Calculated properties

We ran HSE06 on Ni₇LuO₁₂ (No. 204) and found that its net magnetization is 0.35 μ_B/atom.